Task: estimate the MS2 result for a sheet of VReSeS3 (remark: doubtful: it includes the strain energy of another functional's geometry).
Answer: energy of mixing from VReS4 and VReSe4 as such sheets 0.338 meV/atom